intermetallic Rh6FeIr (#187) (SL with (m, n) = (1, 1)) was studied in DFT (r2SCAN) (remark: doubtful), where its ΔEf equals -0.06 eV/atom.
Within DFT (PBEsol), ZrScCu2Si2 (zirconium scandium copper silicide) (#31) (SL with (m, n) = (2, 2)) is found to have a computed band gap Eg of 0.00 eV.
Ca2LaScCu2Se6 (#2) (SL with (m, n) = (2, 2)) was studied in hybrid DFT (HSE06), where its average bond length from La to its 6 closest atoms equals 2.948 Å.
intermetallic CaRu2Ni3 (#191) was studied in OFR2, where its DOS near EF (about ±0.4 eV) equals 1.337 states/eV per atom, its spin polarization near EF equals -26.17 % and its maximum local spin moment equals 0.730 μ_B.
intermetallic Pd2AgZn (#123) was studied in DFT (PBEsol), where its ΔEf equals -0.35 eV/atom.
Within DFT (PBEsol), Yb4Bi2O (ytterbium bismuth oxide) (#139) is found to have a density of 11.04 g/cm3, an average nearest-neighbour interatomic distance of 2.621 Å, a lattice parameter a of 4.611 Å, a unit-cell parameter c of 15.93 Å and an average distance from Yb to the nearest atom of 2.420 Å.
HgGeSb2 (I-42d) was studied in SevenNet-l3i5 (machine-learned potential), where its C44 equals 12.98 GPa, its polycrystalline Poisson's ratio ν (Hill average) equals 0.358, its longitudinal wave velocity of the polycrystalline aggregate equals 2.740 km/s, its vt (polycrystal) equals 1.288 km/s and its Debye temperature (elastic) equals 134.8 K.
MoAsP (#26) (SL with (m, n) = (1, 1)) was studied in DFT (LDA), where its DOS near EF (about ±0.4 eV) equals 0.233 states/eV per atom.